DFT results

ZrSnSe4 (Imm2), sheet, 1 layer
functional: LDA
remark: doubtful
electron affinity (EA): 5.19 eV

LuBiO4 (P2/c), (010) surface, 10.8 Å film
functional: r2SCAN
remark: doubtful: the cells may differ in a second way, such as a distortion that only some of them made, so their differences needn't come from the stated change
electron affinity (EA): 6.01 eV

ScSiSe3, Ge substituting for Si in a sheet, 1 in 8
functional: r2SCAN
electron affinity (EA): 4.88 eV

AcFBrI (R3m), two-dimensional crystal, 3-layer
functional: r2SCAN+D3(BJ)+SOC
remark: doubtful
electron affinity (EA): 2.84 eV